{"formula": "gas-phase DEA reaction CHI₃ + e⁻ → CI₃⁻ + H", "xc": "B2GP-PLYP-D3(BJ)//ωB97X-D3(BJ)", "remark": "not checked against measurements", "thermodynamic energy threshold E_thr at 0 K [eV]": 1.41}
{"formula": "the gas-phase dissociative electron attachment e⁻ + 1-C4H8 → CH2CHCH2CH2⁻ + H", "case": "parent molecule: 1-butene", "xc": "B2GP-PLYP-D3(BJ)//ωB97X-D3(BJ)", "remark": "not checked against measurements", "thermodynamic energy threshold E_thr at 0 K [eV]": 4.16}
{"formula": "gas-phase ion-pair formation e⁻ + GeMe(NH2)2 → Ge(NH2)2⁺ + CH3⁻ + e⁻", "xc": "ωB97M-V//ωB97X-D3(BJ)", "remark": "not checked against measurements", "thermodynamic energy threshold E_thr at 0 K [eV]": 9.61}
{"formula": "dissociative electron attachment to gas-phase SnOI₂ yielding O⁻ and SnI₂", "xc": "CCSD(T)//ωB97X-D3(BJ)", "remark": "not checked against measurements", "thermodynamic energy threshold E_thr at 0 K [eV]": 1.28}
{"formula": "gas-phase ion-pair formation e⁻ + TaCl5(NMe3) → TaCl5⁻ + NMe3⁺ + e⁻", "xc": "PBE0-D3(BJ)//ωB97X-D3(BJ)", "remark": "not checked against measurements", "thermodynamic energy threshold E_thr at 0 K [eV]": 6.08}
{"formula": "dissociative electron attachment to gas-phase Si(CF₃)Cl yielding Cl⁻ and Si(CF₃)", "xc": "PBE0-D3(BJ)//ωB97X-D3(BJ)", "remark": "not checked against measurements", "thermodynamic energy threshold E_thr at 0 K [eV]": 0.92}
{"formula": "appearance of In⁺ from gas-phase InI under electron impact (co-products: I + 2 e⁻)", "xc": "B2GP-PLYP-D3(BJ)//ωB97X-D3(BJ)", "remark": "not checked against measurements", "thermodynamic energy threshold E_thr at 0 K [eV]": 9.05}
{"formula": "the gas-phase dissociative ionization e⁻ + AlMe3(SMe2) → AlMe2(SMe2) + CH3⁺ + 2 e⁻", "xc": "PBE0-D3(BJ)//ωB97X-D3(BJ)", "remark": "not checked against measurements", "thermodynamic energy threshold E_thr at 0 K [eV]": 13.42}
{"formula": "the gas-phase dissociative electron attachment e⁻ + Hf(OMe)3(SMe) → Hf(OMe)2(SMe)⁻ + OCH3", "xc": "r2SCAN-D4//ωB97X-D3(BJ)", "remark": "not checked against measurements", "thermodynamic energy threshold E_thr at 0 K [eV]": 4.68}
{"formula": "the gas-phase dissociative electron attachment e⁻ + AlMePh → AlMe + Ph⁻", "xc": "CCSD(T)//ωB97X-D3(BJ)", "remark": "not checked against measurements", "thermodynamic energy threshold E_thr at 0 K [eV]": 1.20}
{"formula": "dissociative electron attachment to gas-phase SiHCl₂ yielding H⁻ and SiCl₂", "xc": "ωB97M-V//ωB97X-D3(BJ)", "remark": "not checked against measurements", "thermodynamic energy threshold E_thr at 0 K [eV]": 1.08}
{"formula": "appearance of Ti⁺ from gas-phase TiCl under electron impact (co-products: Cl + 2 e⁻)", "xc": "B2GP-PLYP-D3(BJ)//ωB97X-D3(BJ)", "remark": "not checked against measurements", "thermodynamic energy threshold E_thr at 0 K [eV]": 11.09}